Calculated properties

Calculations on Ti<sub>2</sub>BiKO<sub>6</sub> in P4mm with r2SCAN meta-GGA yield a lowest optical phonon at the zone centre (negative if imaginary) of 82.72 cm⁻¹, a mean electronic relative permittivity of 5.170 and a long-wavelength refractive index (mean over directions) of 2.274.

With r2SCAN meta-GGA, we obtain for Au<sub>2</sub>InAsS<sub>4</sub> in P1 (4 GPa) a lowest optical phonon at the zone centre (negative if imaginary) of 46.43 cm⁻¹, a mean electronic relative permittivity of 10.63 and a long-wavelength refractive index (mean over directions) of 3.260.

Calculations on NaBeP in P-6m2 with GGA-PBEsol yield a lowest optical phonon at the zone centre (negative if imaginary) of 148.6 cm⁻¹, a mean electronic relative permittivity of 7.121 and a long-wavelength refractive index (mean over directions) of 2.668.

With r2SCAN meta-GGA, we obtain for ordered CsSr<sub>0.5</sub>Ca<sub>0.5</sub>Br<sub>3</sub> in Fm-3m a lowest optical phonon at the zone centre (negative if imaginary) of -27.33 cm⁻¹.